First-principles data

[DFT-r2SCAN] InGaZnO4 in the amorphous phase, Zn atom (bonded to 4 O; 3.96 Å from the defect) at an O vacancy (charge +2; the missing O was bonded to 1 In and 2 Zn; nearest metals In at 2.2 Å, Zn at 2.4 Å, Zn at 2.5 Å, Ga at 2.7 Å and Ga at 2.8 Å) (remark: not checked against measurements; a learned potential made the glass; without the cell's charged background, about 0.2 eV higher per unit of positive charge; with the core hole its sign may differ): ΔEB(Zn 1s, initial state) with respect to the pristine-film Zn average = 0.09 eV, ΔEB(Zn 1s, initial state) with respect to the same site in the defect-free cell = 0.03 eV